DFT-r2SCAN run on Ge3Si [P-4m2, no. 115] finished: polycrystalline shear modulus in the Voigt-Reuss-Hill approximation = 59.13 GPa, E_Hill = 140.8 GPa, elastic stiffness c11 = 164.0 GPa, elastic stiffness c12 = 19.88 GPa, elastic stiffness c13 = 45.26 GPa
DFT (LDA) run on RuCo4Ni2 [Cm, no. 8] finished: net magnetic moment μ = 0.91 Bohr magnetons per atom
DFT-PBE run on Ta3FeB8 [P6/mmm, no. 191] finished: lattice constant a = 3.099 Å, unit-cell edge length c = 12.55 Å
GLLB-SC run on LiSbZr2Se6 [Pmm2, no. 25], at 2 GPa finished: calculated VBM–CBM gap = 0.98 eV
DFT-PBE run on zinc-blende BN, -1% biaxial strain in the (001) plane finished: minimum optical phonon frequency ω_min at the Γ point (imaginary modes negative) = 1041 1/cm, ⟨ε_∞⟩ = 4.592 [observed: unstrained BN (cubic, F-43m): electronic permittivity = 4.5 (300 K)]
DFT-r2SCAN run on RuFeP6O18 [P-1, no. 2] finished: net magnetic moment μ = 0.15 Bohr magnetons per atom
DFT-PBEsol run on GaInP2 [Ima2] finished: formation energy from the elements = -0.28 eV per atom
MS2 run on Al3PAs2 [P3m1, no. 156] finished: volume = 22.1 Å3/atom
DFT-PBE run on SnGe [P6_3mc, no. 186], -1.2% biaxial strain in the (11-20) plane finished: volume = 29.5 Å3/atom
PET-MAD-S 1.6 (machine-learned potential) run on Rb4PBr [P-6m2, no. 187] finished: K_0 = 12 GPa
DFT-PBEsol run on Fe2CoNi [R-3m, no. 166] finished: formation energy from the elements = 0.05 eV per atom
DFT-PBE run on Hf2ZrTaO8 [Pmm2] finished: volume = 11.2 Å3/atom